crystal & case & method & remark & transition level above valence band of Si0.75Ge0.25 (+1/-1) [eV] \\
\hline
interstitial H near the interface of SiO2 on relaxed Si0.75Ge0.25(001) & 8.6 Å into the Si0.75Ge0.25 from interface 1, bonded to 2 Si at charge +1, bonded to 1 Si at charge -1 & TASK & one site in one model; its depth differs with its charge; the same calculation in HSE06 missed its lab check & 0.38 \\